Calculated properties

crystal  space group  method  calculated smallest direct gap [eV]
Cs₂HfI₆  #225  HSE06@PBE  3.181